Simulation summary

| crystal | space group | system | theory | remark | formation energy E_f [eV] |
|---|---|---|---|---|---|
| Cd2GeSe4 | I-42m | neutral Se vacancy, 35-atom cell, from the pure elements | LDA | - | 1.80 |
| Hf3Zr4VN8 | R-3m | neutral zirconium vacancy (Vac_Zr) (site 2 of 2), 32 atoms per supercell, pure elements as reference | GGA-PBEsol | - | 2.40 |
| ZrTiAu6 | C2/m | neutral titanium antisite on the gold site (Ti_Au) (next to 8 Au, 2 Ti and 2 Zr), 32 atoms per supercell, pure elements as reference | HSE | doubtful: it includes the strain energy of another functional's geometry | 0.22 |
| In4GaAl2As7 | R3m | neutral Al vacancy (site 2 of 2), 42-atom cell, from the pure elements | r²SCAN | doubtful | 3.84 |
| SrYPb6 | Fm-3m | neutral strontium antisite on the yttrium site (Sr_Y), 32 atoms per supercell, pure elements as reference | MACE-MPA-0 (machine-learned potential) | - | -0.45 |
| Y3Cu2In3 | P31m | neutral copper antisite on the indium site (Cu_In), 24 atoms per supercell, pure elements as reference | OFR2 | doubtful: it includes the strain energy of another functional's geometry | 1.10 |
| TaNbMoP3 | Cm | neutral P vacancy (next to 3 Mo, 2 Nb and 1 Ta), 36-atom cell, from the pure elements | HSE | doubtful: it includes the strain energy of another functional's geometry | 4.08 |
| HfAuAg | P4/nmm | neutral silver antisite on the gold site (Ag_Au), 24 atoms per supercell, pure elements as reference | PET-OMat-S (machine-learned potential) | - | 0.77 |
| Cd4HgZn3Se8 | Cm | neutral selenium vacancy (V_Se) (site 5 of 8), 32 atoms per supercell, pure elements as reference | GGA-PBEsol | - | 3.01 |
| In5GaTeSe5 | - | neutral tellurium antisite on the selenium site (Te_Se) (site 2 of 5) in a sheet, 36 atoms per supercell, pure elements as reference | PET-OMAD-S (machine-learned potential) | - | 0.35 |
| V8Zn | I4/mmm | neutral V vacancy (next to 13 V and 1 Zn), 27-atom cell, Zn-rich | GGA-PBEsol | - | 2.76 |
| BeZnSe2 | Cm | neutral beryllium vacancy (V_Be) (site 2 of 2), 32 atoms per supercell, pure elements as reference | GGA-PBEsol | doubtful | 3.40 |
| RuCo2PtAl4 | R-3m | neutral ruthenium antisite on the platinum site (Ru_Pt), 32 atoms per supercell, pure elements as reference | r2SCAN+rVV10 | doubtful | 0.05 |
| La2Zn2Al3 | P21/m | neutral zinc vacancy (V_Zn), 28 atoms per supercell, pure elements as reference | GGA-PBEsol | - | 1.40 |
| Ga3Al3AsSb5 | Pm | neutral antimony antisite on the aluminum site (Sb_Al) (next to 1 As and 3 Sb), 24 atoms per supercell, pure elements as reference | r²SCAN | doubtful | 2.24 |
| Rh4Pt | I4/m | neutral Pt-on-Rh antisite, 30-atom cell, Pt-rich | r²SCAN | - | -0.04 |